{"formula": "Ba2Cu4Th3S10", "sg": "Fmm2", "xc": "HSE06", "calculated Eg^dir [eV]": 1.63}